DFT results

A Cl atom (bonded to Ga) of intact adsorbed GaCl3 on hydroxylated m-HfO2(-111) with terminal and bridging OH coverages of 2.3 and 2.3 nm⁻² (coverage 0.76 × 10¹⁴ cm⁻²) was studied in r²SCAN ΔSCF on r²SCAN+rVV10 geometries (remark: its lab check passed, but had no case like this), where its Cl 2p3/2 core-level binding energy (CLBE, from the surface's pre-adsorption vacuum level, aligned to one measured peak) equals 204.01 eV.

A Cl atom (in Cl2HSi; bonded to Si) of reacted SiHCl3 (split into Cl2HSi (on Cu and O) and Cl (on Cu)) on clean Cu2O(111) (coverage 0.81 × 10¹⁴ cm⁻²) was studied in HSE06 ΔSCF on r²SCAN+rVV10 geometries (remark: its lab check passed, but had no case like this; another termination may be more stable; the surface is metastable, as it has a lower form; includes a rearrangement of the slab; other products may be lower; less sure, as electrons probably drifted into a level that the hole pulls down), where its Cl 2p3/2 core-level binding energy (CLBE, from the surface's pre-adsorption vacuum level, aligned to one measured peak) equals 205.68 eV.

Within RPBE ΔSCF on r²SCAN+rVV10 geometries, a Cl atom (bonded to Al of the surface) of the adsorbed product of the step WCl5 → WCl4* + Cl* on bare Al(111) (coverage 0.91 per nm²) (remark: its lab check passed, but had no case like this; the product may have lower forms) is found to have a BE(Cl 2p3/2) relative to the Fermi edge with single-line experimental calibration of 198.05 eV.

A Cl atom (bonded to Si, and to Ir of the surface) of intact adsorbed SiCl2 on Ir(111) slab with a p(2×2) array of O adatoms in threefold fcc positions (¼ monolayer) (coverage 0.98 × 10¹⁴ cm⁻²) was studied in PBEsol ΔSCF on r²SCAN+rVV10 geometries (remark: its lab check passed, but had no case like this; a bond of the surface opens), where its BE(Cl 2p3/2) relative to the Fermi edge with single-line experimental calibration equals 198.74 eV.

Within HSE06 ΔSCF on r²SCAN+rVV10 geometries, a Cl atom (in Cl3Mo; bonded to Mo) of reacted MoCl5 (split into Cl3Mo (on Si) and 2 × Cl (on Si)) on clean Si(100)-p(2×2) surface with asymmetric dimers (coverage 0.85 × 10¹⁴ cm⁻²) (remark: its lab check passed, but had no case like this; other products may be lower) is found to have a Cl 2p3/2 core-level binding energy (CLBE, from the surface's pre-adsorption vacuum level, aligned to one measured peak) of 202.83 eV.

A Cl atom (in ClP; bonded to P) of the adsorbed product of the step O-H* + O-PCl2* → (O)2PCl* + HCl (earlier: PCl3 binds at O-H and loses Cl as HCl) on amorphous SiO2 with 4.1 OH groups/nm² (coverage 0.69 × 10¹⁴ cm⁻²) was studied in PBEsol ΔSCF on r²SCAN+rVV10 geometries (remark: its lab check passed, but had no case like this; one small patch, and a learned potential made the glass; the surface is metastable, as it has a lower form; the product may have lower forms), where its Cl 2p3/2 core-level binding energy (CLBE, from the surface's pre-adsorption vacuum level, aligned to one measured peak) equals 205.33 eV.

A Cl atom (bonded to Si) of intact adsorbed SiCl4 on hydroxylated monoclinic ZrO2(-111) surface (4.5 bridging OH/nm²) (coverage 0.75 × 10¹⁴ cm⁻²) was studied in PBEsol ΔSCF on r²SCAN+rVV10 geometries (remark: its lab check passed, but had no case like this; partly dissociated, with a bond stretched by over 18%; a bond of the surface opens), where its Cl 2p3/2 core-level binding energy (CLBE, from the surface's pre-adsorption vacuum level, aligned to one measured peak) equals 203.30 eV.

Within RPBE ΔSCF on r²SCAN+rVV10 geometries, a Cl atom (bonded to Zr, and to 2 Co of the surface; one of 2 alike) of intact adsorbed ZrCl4 on bare (0001)-oriented cobalt surface (coverage 1.19 × 10¹⁴ cm⁻²) (remark: its lab check passed, but had no case like this) is found to have a BE(Cl 2p3/2) relative to the Fermi edge with single-line experimental calibration of 198.94 eV.

Within r²SCAN ΔSCF on r²SCAN+rVV10 geometries, a Cl atom (in Cl5Si2; bonded to Si; one of 5 alike) of the adsorbed product of the step O-H* + Si2Cl6 → O-Si(SiCl3)Cl2* + HCl (SiCl3 = trichlorosilyl) on amorphous Al2O3 with 7.2 OH groups/nm² (coverage 0.90 × 10¹⁴ cm⁻²) (remark: its lab check passed, but had no case like this; one small patch, and a learned potential made the glass; the surface is metastable, as it has a lower form; the product may have lower forms) is found to have a Cl 2p3/2 core-level binding energy (CLBE, from the surface's pre-adsorption vacuum level, aligned to one measured peak) of 205.28 eV.

A Cl atom (in ClMoO2; bonded to Mo) of reacted MoO2Cl2 (split into ClMoO2 (on W) and Cl (on W)) on W(110) slab with a p(2×1) array of O adatoms in threefold-coordinated hollows (½ monolayer) (coverage 0.88 × 10¹⁴ cm⁻²) was studied in PBEsol ΔSCF on r²SCAN+rVV10 geometries (remark: its lab check passed, but had no case like this; other products may be lower), where its BE(Cl 2p3/2) relative to the Fermi edge with single-line experimental calibration equals 198.46 eV.

Within r²SCAN ΔSCF on r²SCAN+rVV10 geometries, a Cl atom (in Cl3Si; bonded to Si; one of 3 alike) of the adsorbed product of the step Si-H* + SiCl4 → Si-SiCl3* + HCl on Si0.5Ge0.5(100)-2×1 with 1 ML of H (one on every dimer atom) (coverage 0.82 × 10¹⁴ cm⁻²) (remark: its lab check passed, but had no case like this; one random arrangement of the alloy; the product may have lower forms) is found to have a Cl 2p3/2 core-level binding energy (CLBE, from the surface's pre-adsorption vacuum level, aligned to one measured peak) of 204.41 eV.

Within PBEsol ΔSCF on r²SCAN+rVV10 geometries, a Cl atom (bonded to Si; accepting an H bond from O) of intact adsorbed SiHCl3 on hydroxyl-terminated wurtzite ZnO(0001) with bridging OH at a surface density of 5.6 nm⁻² (coverage 0.92 × 10¹⁴ cm⁻²) (remark: its lab check passed, but had no case like this; the slab has an unscreened polarization field; the slab's own field lowers the top's lines by roughly 0.2 eV against the substrate's; at best metastable, as a reacted form is lower; a bond of the surface opens) is found to have a Cl 2p3/2 core-level binding energy (CLBE, from the surface's pre-adsorption vacuum level, aligned to one measured peak) of 202.21 eV.

Within PBEsol ΔSCF on r²SCAN+rVV10 geometries, a Cl atom (in Cl4W; bonded to W, and to Rh of the surface; one of 3 alike) of the adsorbed product of the step WCl5 → WCl4* + Cl* on bare Rh(111) (coverage 1.01 per nm²) (remark: its lab check passed, but had no case like this; the product may have lower forms) is found to have a BE(Cl 2p3/2) relative to the Fermi edge with single-line experimental calibration of 198.74 eV.

A Cl atom (in AlCl; bonded to Al; accepting an H bond from O) of the adsorbed product of the step O-H* + O-AlCl2* → (O)2AlCl* + HCl (earlier: AlCl3 monomer binds at O-H and loses Cl as HCl) on amorphous InGaZnO4 with 6.9 OH groups/nm² (coverage 0.86 × 10¹⁴ cm⁻²) was studied in r²SCAN ΔSCF on r²SCAN+rVV10 geometries (remark: its lab check passed, but had no case like this; one small patch, and a learned potential made the glass; the surface is metastable, as it has a lower form; the product may have lower forms), where its Cl 2p3/2 core-level binding energy (CLBE, from the surface's pre-adsorption vacuum level, aligned to one measured peak) equals 203.39 eV.

A Cl atom (bonded to Si; one of 2 alike) of intact adsorbed SiCl4 on hydroxylated anatase TiO2(001), with 4.7 terminal OH per nm² (coverage 0.78 per nm²) was studied in PBEsol ΔSCF on r²SCAN+rVV10 geometries (remark: its lab check passed, but had no case like this; the real surface's full reconstruction is left out), where its Cl 2p3/2 core-level binding energy (CLBE, from the surface's pre-adsorption vacuum level, aligned to one measured peak) equals 205.00 eV.

Within r²SCAN ΔSCF on r²SCAN+rVV10 geometries, a Cl atom (in Cl3Hf; bonded to Hf; one of 2 alike) of reacted HfCl4 (split into Cl3Hf (on F and Ga) and Cl (on Ga)) on fluorinated β-Ga2O3(010) bearing 2.9 terminal and 8.7 bridging F per square nanometre (coverage 0.73 × 10¹⁴ cm⁻²) (remark: its lab check passed, but had no case like this; the surface is metastable, as it has a lower form; other products may be lower) is found to have a Cl 2p3/2 core-level binding energy (CLBE, from the surface's pre-adsorption vacuum level, aligned to one measured peak) of 205.11 eV.